| compound | symmetry | method | lowest zone-center optical phonon frequency (negative if imaginary) [cm-1] |
|---|---|---|---|
| Cu9Zn2 | C2/m | MACE-MPA-0 (machine-learned potential) | 100.6 |